Calculations on the reaction MoCl5 → MoCl4* + Cl* at a full inhibitor layer of benzoic acid (bound by PhCOOH + OH* → C7H5O2* + H2O; 4.5 per nm²) on non-crystalline Al<sub>2</sub>O<sub>3</sub> with 7.2 surface OH groups per square nanometer (1.11 nm² cell, gas at 10 Pa) with transition-state theory on HSE06-D3(BJ)//r2SCAN+rVV10 (remark: not checked against measurements; from a constrained structure, not a true saddle; its electronic state is in doubt; one patch of a glass that a learned potential made; the final products' energy is unknown; the slab has a lower form; with estimated vibrations) yield a lg(r<sub>net</sub> / s⁻¹) per site, competing pathways excluded, T = 250 °C of -43.4, a lg(r<sub>net</sub> / s⁻¹) per site, competing pathways excluded, T = 400 °C of -34.3 and a lg(r<sub>net</sub> / s⁻¹) per site, competing pathways excluded, T = 550 °C of -28.5.